DFT results

1. amorphous Ga-Zn oxide (Ga:Zn = 1:5), Zn atom (bonded to 4 O at 1.92 to 2.02 Å) (the higher in coupling of 2 such), defect-free, quenched sample 5: HSE06 on r2SCAN geometries (remark: such values missed their lab check; a learned potential made the glass; the sign means little, as η is near 1) ⁶⁷Zn C_Q 11.9 MHz
2. α-cristobalite SiO2(101) with 4.9 single silanols per nm², band of the torsion of OH bonded to Si (one mode per cell) at the reacting site after the step O-H* + Mo(NMe2)4 → O-Mo(NMe2)3* + HNMe2, 1.6 nm² cell: rev-vdW-DF2 (remark: such values missed their lab check in r2SCAN+rVV10; the product may have lower forms) harmonic vibrational frequency 855 cm⁻¹
3. alpha-quartz GeO2 [P3121], P on Ge's site, charge +1, C2 symmetry, local vibrational mode: the 8th highest of 9, in a phonon gap: r2SCAN (remark: its lab check passed, but had no case like this) harmonic frequency 405 cm⁻¹
4. reaction Ru(CO)4* → Ru(CO)3* + CO* on Al-terminated RuAl(100) precovered with 5.6 CH3 per nm², supercell area of 1.07 nm²: harmonic transition-state theory on RPBE//rev-vdW-DF2 (remark: the layer rearranges into a higher form than its reference, and a lower one may exist; may be too fast, as any rise to the separated fragments isn't counted) log10 of the reactive sticking coefficient at 300 °C, neglecting site blocking by the layer -13.2
5. Si dangling bond with two Si and one O back bonds near the interface of Si(001) with an Al2O3/SiO2 stack, 0.5 Å into the Si from interface 1, the upper (001) face of Si against SiO2, total charge 0, reaction: Si• + H2 → Si-H + H: r2SCAN (remark: one path at one site in one model; the released atom ends up bonded, not free; the same calculation in HSE06 missed its lab check) forward reaction barrier 0.83 eV, back-reaction barrier, E_b,rev 0.77 eV, energy of reaction (final minus initial state) 0.06 eV
6. individual tantalum atom adsorbed on the (110) surface of copper under an equibiaxial compressive strain of 3%: transition-state theory on r2SCAN+rVV10 (remark: not checked against measurements; the adatom is metastable, as it's lower once it enters or rearranges the surface; the adatom is partly embedded, or the surface buckles under it; the prefactor is assumed, and may be tenfold off; only a scale, as the barrier is under 3 kT) atomic exchange rate per path, adatom with surface atom, at 400 °C 2.7e+11 s⁻¹
7. NbAs (niobium monoarsenide) [No. 109], isolated 2.95 nm thick (001) slab, 20 atomic layers thick, inequivalent surfaces, Nb-terminated top covered by an ordered oxygen overlayer at 8.3 atoms nm⁻², T = 300 K, current ∥ the less conductive in-plane ⟨100⟩ axis: PBEsol on rescaled r2SCAN geometries (remark: not checked against measurements) Sharvin conductance per width G_Sh/W at a Fermi-level offset of -0.2 eV 10.4 G₀/nm, Sharvin conductance per width G_Sh/W at a Fermi-level offset of -0.1 eV 8.27 G₀/nm, Sharvin conductance per width G_Sh/W at a Fermi-level offset of +0.1 eV 6.70 G₀/nm, Sharvin conductance per width G_Sh/W at a Fermi-level offset of +0.2 eV 9.52 G₀/nm
8. AlH(CH3)2 on θ-CuAl2(101), Al/Cu termination: rev-vdW-DF2 ΔE_ZPE,ads 0.04 eV, adsorbate net charge from Bader charge analysis -0.15 e, change in work function due to adsorption of one adsorbate per 1.41 nm² 0.01 eV, largest harmonic frequency of the adsorbed species 2996 cm⁻¹
9. β-Si3N4(10-10) covered with NH2 (4.5 nm⁻²) and NH (4.5 nm⁻²), band of the wag of NH2 bonded to Si (mixed with the motion of the slab's own bonds; 6 modes per cell), 1.3 nm² surface cell: rev-vdW-DF2 (remark: such values missed their lab check in r2SCAN+rVV10; less sure, as it couples to atoms that were held) mean harmonic wavenumber weighted by IR intensity 696 cm⁻¹
10. monoclinic hafnium dioxide [No. 14], Mg–Ti complex (Mg_Hf–Ti_Hf), charge -1, spin 1/2, about C1 symmetry, nucleus: Ti with 7 O at 1.78 to 2.40 Å, part of the defect, 4.2 Å from the atom with the most spin: DD-PBE0 on HSE06 geometries (remark: not checked against measurements; this charge is never the stable one) ⁴⁷Ti quadrupolar coupling constant -20.9 MHz
11. F-43m AlSb containing 2.7×10²⁰ cm⁻³ of Sn_Al defects (1.56% of Al sites), periodically repeated neutral impurity, at the pure host's r2SCAN+rVV10 lattice constants, SOC not included: r2SCAN (remark: not checked against measurements) doping-induced valence band edge shift (aligned at the host cores) -0.011 eV, spectral weight P_Km(k) of the valence band edge state 100 %, percentage contribution of tin to the valence band maximum (VBM) 0.4 %
12. amorphous InGaZnO_x (In/Ga/Zn molar ratio 3/1/1), O atom (neighbours Ga at 1.82 Å (which has 4 O), In at 2.11 Å (6 O), In at 2.19 Å (5 O)), pristine structure from quench run 7, 1 eV line broadening, absolute energy scale set by the measured peak of ZnO: LAK with a full core hole on r2SCAN geometries (remark: not checked against measurements; a learned potential made the glass) maximum cross-section σ_max of the 1st of 2 O K-edge absorption peaks 1.24 Mb, cross section at the 2nd of 2 maxima in the O K-edge NEXAFS 0.36 Mb
13. La2O3 glass, reaction La-O + NH3 → La-NH2 + H-O of one molecule with one La-O bond, one typical reaction site, bond length 2.36 Å, first shell of the attacked La: 6 O, of the leaving O: 4 La at 100°, 120° and 133° to the bond: r2SCAN+rVV10 (remark: a learned potential made the glass; other bonds change too; the attacked bond doesn't fully break; a higher saddle may lie on the way) zero-point energy correction to the transition-state energy relative to the free gas and the empty glass -0.02 eV
14. an O vacancy with added S near the interface of orthorhombic Hf0.5Zr0.5O2(100) on amorphous SiO2, 0.7 Å into the orthorhombic Hf0.5Zr0.5O2 from interface 1: TASK (remark: one site in one model; a metastable level in HSE06; the same calculation in HSE06 missed its lab check) ε(+2/+1) − E_VBM (orthorhombic Hf0.5Zr0.5O2) 2.15 eV, ε(+1/0) − E_VBM (orthorhombic Hf0.5Zr0.5O2) 1.26 eV
15. amorphous InGaZnO_x (In/Ga/Zn molar ratio 2/1/2), O atom (neighbours Ga at 1.85 Å (which has 4 O), Zn at 1.86 Å (3 O), Zn at 1.92 Å (4 O); 3.38 Å from the defect) at an O vacancy holding one H (charge +1; as H on metal; the missing O was bonded to 2 In and 1 Zn; nearest metals In at 2.1 Å, Zn at 2.5 Å, Zn at 2.6 Å, In at 2.7 Å and Zn at 3.2 Å): LAK on r2SCAN geometries (remark: such values missed their lab check; a learned potential made the glass) ¹⁷O quadrupole coupling constant (C_Q) 4.10 MHz, quadrupolar asymmetry parameter η_Q 0.37
16. reaction in which water breaks the Si-F bond of aqueous Si(OH)3-F, neat H₂O, associative path, 4 added explicit H₂O: PBE0-D3(BJ)/SMD//B3LYP-D4 (remark: this method missed its lab check) overall free-energy barrier ΔG‡ (25 °C, largest climb from the reactants or any earlier minimum) 69.5 kJ/mol, log10(k_Eyring/s⁻¹) per bond at 25 °C in pure water 0.6
17. CHOH adsorbed on Ru(10-15) precovered with 1.8 PhEt per nm², 1.69 nm² cell, PhEt: ethylbenzene: optB88-vdW//rev-vdW-DF2 (remark: the same calculation in rev-vdW-DF2 missed its lab check on clean surfaces) E_form (ref. CH4(g), H2O(g), H2(g)) 0.85 eV
18. t-Hf0.75Zr0.25O2:Sr (P42/nmc) with 3.12% Sr on the cation sublattice and 1.56% charge-compensating V_O on the O sublattice, σ = 0, single SQS configuration, Hf23Zr8SrO63: HSE06 on r2SCAN+rVV10 geometries (remark: the same calculation in r2SCAN+rVV10 missed its lab check; the tetragonal cell is distorted, and is tetragonal only on average) ΔE relative to the polar Pca2_1 phase 33.6 meV per formula unit
19. F⁻-induced Si–Si bond scission in the silicon model cluster Si(SiH3)F2–SiH3 in water, 4 added explicit waters, c(etchant) = 1 mol/L, along the associative path: LC-ωPBE-D3(BJ)/SMD//B3LYP-D4 (remark: this method missed its lab check) overall free-energy barrier ΔG‡ (25 °C, largest climb from the reactants or any earlier minimum) 76.0 kJ/mol, log10 of the Eyring rate constant per bond (s⁻¹) at 25 °C and 1 M etchant -0.5
20. AlN (aluminium nitride), Mg–Mg complex (Mg_Al–Mg_Al), charge +1, spin 3/2, about C1 symmetry, nucleus: N with 2 Al at 1.87 to 1.88 Å and 2 Mg at 2.05 to 2.09 Å, with the most spin: DD-PBE0 on HSE06 geometries ¹⁴N isotropic hyperfine coupling constant 4.35 MHz, ¹⁴N anisotropic hyperfine constant b (A∥ = a + 2b) 10.2 MHz, ¹⁴N nuclear quadrupole coupling constant 5.30 MHz, integrated spin magnetization in the atom's Voronoi volume 0.678 electrons
21. gas-phase electron-impact dissociative ionization of NbF5·py to neutral NbF5 + pyridine⁺, with 2 electrons outgoing, py: pyridine: B2GP-PLYP-D3(BJ)//ωB97X-D3(BJ) (remark: not checked against measurements) E_th (thermochemical, 0 K) 10.52 eV
22. α-aluminium oxide [No. 167], C atom occupying an Al lattice site, defects of charge -1 at 1 × 10²⁰ cm⁻³, no scattering by free electrons or holes: PBEsol (partly with r2SCAN force constants) + T-matrix and Boltzmann transport (remark: the same calculation in r2SCAN missed its lab check on dopants that give free carriers; the defect's scattering is probably a little low) phonon thermal conductivity normal to the c-axis at room temperature 27.9 W/m·K, lattice thermal conductivity along the c axis at room temperature 28.1 W/m·K
23. added F atom at a regular Si-Si bond near the Si4O5N2/Si(001) interface, at a depth of 0.1 Å in amorphous Si4O5N2 from interface 2: TASK (remark: one site in one model; the defect moves or rebonds away from this site; includes a wider rearrangement of the stack; its depth differs with its charge; the same calculation in HSE06 missed its lab check) defect level (0/-1) above E_V of silicon 0.45 eV
24. Si (elemental silicon), substitutional Br atom, charge state +2, 1 unpaired electron, free-carrier scattering neglected: HSE06 (partly with r2SCAN force constants) + T-matrix and Boltzmann transport (remark: the same calculation in r2SCAN missed its lab check on dopants that give free carriers; leaves out scattering by the defect's spin or reorientation; rough, as it's largely extrapolated to long waves; from a small supercell, whose images affect the defect strongly; rough, as an atom is too loosely held to be harmonic) phonon thermal conductivity at room temperature and a defect density of 1 × 10²¹ cm⁻³ 18.3 W/m·K
25. F⁻-induced Si–Si bond scission in the silicon model cluster SiF3–SiH2F in water, 3 added explicit waters, c(etchant) = 1 mol/L, along the associative path: ωB97M-V/C-PCM//B3LYP-D4 (remark: this method missed its lab check) free energy of intermediate 1 (adduct) at 25 °C with respect to the separated reactants -45.9 kJ/mol, ΔG_TS2 relative to the free reactants (Si-O bond forming, T = 25 °C) -34.1 kJ/mol, relative free energy at 25 °C of the adduct formed as the second intermediate, with the sum of the isolated reactants set to zero -34.1 kJ/mol, free energy of the third intermediate, with the bond cleaved and a new group attached to the centre, with respect to the isolated reactants at 25 °C 4.4 kJ/mol, Gibbs free energy change at 25 °C from the separated reactants to transition state 4 (in which 2 H transfers occur) 13.6 kJ/mol, free energy of the product complex with respect to the isolated reactants at 25 °C -163.5 kJ/mol
26. amorphous In-Ga-Zn oxide (In:Ga:Zn = 1:2:1), Zn atom (bonded to 3 O; to 4 O without the defect; 1.72 Å from the defect) at an O vacancy (charge 0; the missing O was bonded to 1 In, 1 Ga and 1 Zn; nearest metals Ga at 1.7 Å, Zn at 1.7 Å, In at 2.9 Å, Ga at 3.1 Å and Ga at 3.2 Å): r2SCAN (remark: such values missed their lab check; a learned potential made the glass; includes a lasting rearrangement of the glass) ⁶⁷Zn C_Q 11.1 MHz, quadrupolar asymmetry parameter η_Q 0.60
27. 4H-SiC(0001):H (1 ML H on the top Si layer) after substitution of 1.0 H nm⁻² by I, 0.98 nm² supercell: r2SCAN+rVV10 (remark: on the hexagonally stacked one of this polytype's two terraces) Q_Bader (mean) of added I bound to 1 Si -0.58 e, average I–Si distance for added I with 1 bonded Si neighbours 2.487 Å
28. aqueous cleavage of the Si-As bond of SiH2(OH)-AsH2 (a cluster model of arsenic-doped silicon) by acid hydrolysis with H3O⁺, 3 added explicit waters, c(etchant) = 1 mol/L, along the associative path: ωB97M-V/C-PCM//B3LYP-D4 (remark: this method missed its lab check; probably too high, as the hydronium must stay beside the bond) overall free-energy barrier ΔG‡ (25 °C, largest climb from the reactants or any earlier minimum) 94.6 kJ/mol, log10 of the Eyring rate constant per bond (s⁻¹) at 25 °C and 1 M etchant -3.8
29. Al2O3 on 4H-SiC(0001), Al atom (bonded to 1 H at 1.76 Å and 4 O at 1.78 to 1.96 Å; bonded to the added H; 1.6 Å into the amorphous Al2O3 from the interface at the Si face (0001) of 4H-SiC) at interstitial H (charge -1; 2.8 Å into the amorphous Al2O3 from the interface at the Si face (0001) of 4H-SiC) in a stack: PBEsol ΔSCF on HSE06 geometries (remark: atoms' shifts narrowly missed their lab check; one small model of the interface; includes a wider rearrangement of the stack; atoms move off their sites; the frozen core made Al's shifts 12% off in test molecules) defect-induced shift in the Al 2p binding energy of the same atom -1.04 eV, initial-state contribution to the Al 2p core-level shift relative to the same atom without the defect -0.95 eV, ΔE_B^final(Al 2p), screening term only, vs. the same atom without the defect -0.09 eV
30. the reaction Ir(C2H4)2(acac)* → Ir(CH3C(O)CC(CH3)O)(C2H4)2* + H* on Ir(111) precovered with 5.6 NH per nm², 1.61 nm² cell, acac: acetylacetonate: harmonic transition-state theory on RPBE//rev-vdW-DF2 (remark: the layer has a lower arrangement that the search missed; the layer rearranges into a higher form than its reference, and a lower one may exist; the search may have missed a lower arrangement of the layer; may be too fast, as any rise to the separated fragments isn't counted) log10 of the reactive sticking coefficient at 300 °C, neglecting site blocking by the layer -31.9
31. bare bixbyite Y2O3(111), reaction YCl3(THF)* + THF(g) → YCl3(THF)2* at a top Y atom (originally bonded to 5 O), 1.94 nm² cell: RPBE//r2SCAN+rVV10 (remark: not checked against measurements; a state may be metastable) ΔE of ligand uptake 0.55 eV
32. gas-phase ligand exchange AlH(CH3)2 + Al(N(CH3)2)3 → AlH(N(CH3)2)(CH3) + Al(N(CH3)2)2(CH3): ωB97X-D3(BJ) Al-N distance (new bond, first product) 1.78 Å, Mayer bond order between the newly bonded Al and N atoms in the first product 1.17, Hirshfeld stockholder charge on the first product's aluminum atom 0.53 e, length of the newly formed Al–C bond in the second product 1.95 Å, Al–C Mayer bond order in the second product (new bond) 1.10, Hirshfeld charge on Al in the second product 0.57 e